First-principles data

compound, method, result
CH3C(CH3)O* dissociation to CH3C(CH2)O* + H* at the (0001) surface of ruthenium, rev-vdW-DF2, C-H distance in the transition state (breaking bond) 1.41 Å; magnitude of the transition state's imaginary frequency (rigid slab) 660 cm-1; net Bader charge on the adsorbate in the transition state -0.52 e; zero-point correction to the forward barrier -0.12 eV
CH3OH* dissociation to CH2OH* + H* at the (111) surface of molybdenum, rev-vdW-DF2, C-H distance in the transition state (breaking bond) 1.48 Å; magnitude of the transition state's imaginary frequency (rigid slab) 824 cm-1; net Bader charge on the adsorbate in the transition state -0.29 e; zero-point correction to the forward barrier -0.18 eV
reaction (MeCp)* + O* → cyclo[C(CH2)CHCHCHCH]* + OH* on Rh(211), rev-vdW-DF2, C-H distance in the transition state (breaking bond) 1.35 Å; H-O distance in the transition state (forming bond) 1.40 Å; magnitude of the transition state's imaginary frequency (rigid slab) 1545 cm-1; net Bader charge on the adsorbate in the transition state -0.73 e; zero-point correction to the forward barrier -0.14 eV